Computed values

Within r²SCAN+rVV10//rev-vdW-DF2, Hf(HCl)NCl2 adsorbed on Hf/N-terminated HfN(100) (remark: the same calculation in rev-vdW-DF2 missed its lab check) is found to have a ΔE_f [Hf(s), HCl(g), NH₃(g), H₂(g) reference] of -6.61 eV.
Within r²SCAN on r²SCAN+rVV10 geometries, a substrate-free ZrO₂ film 7 cation layers thick, cut parallel to the (011) plane of the antipolar Pbca crystal (indexing cell: 10.1 × 5.3 × 5.1 Å, adsorbates: none) (remark: not checked against measurements) is found to have a surface energy σ (mean of both faces) of 1.70 J/m2, a ΔE vs. bulk monoclinic (P21/c) of 598.6 meV per cation, a bulk energy difference ΔE, parent phase minus monoclinic (P21/c) phase of 39.8 meV per cation and a magnitude of the vacuum-level offset between the two faces of 0.00 eV.
BiPh3 adsorbed on hydroxylated α-Al2O3(0001), with 15.3 bridging OH per nm² (molecular adsorption, coverage 0.73 nm⁻²) was studied in r²SCAN+rVV10, where its minimum nonbonded H(ads)···O(surf) distance equals 2.20 Å.
β-Ga2O3 (C2/m) with Ta on 1.67% of the Ga sites (6.3×10²⁰ cm⁻³) (periodic array of neutral dopants, site beside 6 O, at the undoped r2SCAN lattice, no spin-orbit coupling) was studied in r²SCAN (remark: not checked against measurements), where its tantalum character of the conduction band edge equals 2.9 % and its spin splitting at the bottom of the conduction band (E_minority − E_majority) equals 0.027 eV.
An O atom (bonded to 2 In and 2 Zn at 1.97 to 2.16 Å) in amorphous indium zinc oxide with an atomic In:Zn ratio of 1:1 (no defects, quench #3) was studied in r²SCAN (remark: such values missed their lab check; a learned potential made the glass), where its electric quadrupole coupling constant C_Q of the O-17 nucleus equals -3.28 MHz and its η_Q equals 0.75.
the reaction SiClN(C(CH3)(NCH3))(CH3)* → Me-amd* + SiCl* on Sc/Si-terminated ScSi(010) (axes c < a < b) (Me-amd: N,N'-dimethylacetamidinate) was studied in rev-vdW-DF2 (remark: this method missed its lab check; the program warned about an electronic state; the barrier may be far too high, as the path may not begin at the reactant's lowest pose; no saddle was found on the path; further bonds break past the saddle), where its peak energy of the proposed reaction pathway with respect to the adsorbed reactant equals 0.70 eV.
cyclo[C(C(C)(CH₃))CCC(CH₂)CHCH](ads) → cyclo[C(C(C)(CH₃))CCC(CH)CHCH](ads) + H(ads) on Ru(0001) was studied in harmonic transition-state theory on RPBE//rev-vdW-DF2, where its log10 of the forward rate constant in s⁻¹ at 200 °C equals 5.0, its log10 of the forward rate constant in s⁻¹ at 300 °C equals 6.5, its log10 of the forward rate constant in s⁻¹ at 400 °C equals 7.5 and its lg(k_rev/s⁻¹) at 300 °C, site-normalised, unit coverages equals 9.2.
the Σ21 (111) twist grain boundary in fcc Au was studied in r²SCAN (remark: not checked against measurements), where its work of separation equals 1.62 J/m2.
C at a subsurface interstitial site of Si-terminated IrSi(011) (axes b < a < c, 1.3 C atoms/nm², most stable site up to 2.15 Å deep) was studied in rev-vdW-DF2 (remark: a whole plane shifted sideways, so it may depend on the slab's size), where its frequency ν of the softest of the three localized C modes with the host held fixed equals 363 cm⁻¹, its ν_mid(C) (middle of 3 modes, fixed host) equals 517 cm⁻¹ and its frozen-host frequency of the hardest of the three vibrational modes of the carbon atom equals 804 cm⁻¹.
The reaction C-H* + RuO4 → C-(RuO4·H)* at a full inhibitor layer of pivalic acid (bound by tBuCOOH + OH* → C5H9O2* + H2O; 0.7 per nm²) on methylated a-SiO₂ representing SiOCH, with surface densities of 2.8 nm⁻² for Si-CH₃ and 1.4 nm⁻² for OH (10 Pa gas pressure, 1.45 nm² cell) was studied in transition-state theory on r²SCAN+rVV10 (remark: not checked against measurements; one patch of a glass that a learned potential made; the slab may have a lower form; with estimated vibrations), where its log10(r_net / s⁻¹) per site at 150 °C, competing reactions neglected equals -10.3, its log10(r_net / s⁻¹) per site at 250 °C, competing reactions neglected equals -8.3 and its log10(r_net / s⁻¹) per site at 350 °C, competing reactions neglected equals -7.3.
Within PBEsol on r²SCAN+rVV10 geometries, PbTiO₃ perovskite (orthorhombic Amm2 film, (001) epitaxy, isotropic in-plane strain +2%, pseudocubic b ≥ a) (remark: not checked against measurements) is found to have a mean Born effective charge Z*_aa of O of -3.06 e, an average Born effective charge of O along the b axis of -3.06 e and an average c-axis Born charge of oxygen of -3.34 e.
gaseous MoOF was studied in PBE0-D3(BJ), where its permanent electric dipole moment equals 1.38 D, its highest occupied molecular orbital (HOMO) level equals -6.40 eV, its calculated E_LUMO − E_HOMO equals 3.68 eV, its zero-point vibrational energy (ZPVE) equals 11.2 kJ/mol and its absolute entropy at 298 K and standard pressure equals 289 J/(mol K).